Mg3TaIr4 [P4/mmm] / PBEsol / DOS within ~0.4 eV of EF: 0.253 states/eV per atom
NaCdAs (010) surface [Pnma], slab thickness = 8.9 Å / PBEsol / electron affinity: 3.8 eV